Computed values

## Ge2BiSc3Te8 (space group Pm)
rev-vdW-DF2 results
enthalpy of formation: -0.69 eV/atom

## ordered In0.25Al0.75P (space group I4/mmm)
CHGNet 0.3.0 (machine-learned potential) results
volume per atom: 17.7 Å^3/atom